Calculated properties

DFT (r2SCAN) run on half-Heusler TiRhSb finished: theoretical density = 7.96 g cm⁻³, signed distance to the hull of all other phases (positive above) = -278 meV/atom, atomisation energy per atom = 5.16 eV per atom
DFT (r2SCAN) run on AcTaSiO6 in P312 finished: theoretical density = 7.44 g cm⁻³, signed distance to the hull of all other phases (positive above) = 91 meV/atom, atomisation energy per atom = 6.96 eV per atom